Task: estimate the LDA result for titanium molybdenum carbide (TiMo₃C₄) (space group P3m1).
Answer: volume 11 Å³/atom

Q: What does MACE-MPA-0 (machine-learned potential) give for CdZnPbGeO₆ (space group R3)?
A: The volume is 12 Å³/atom.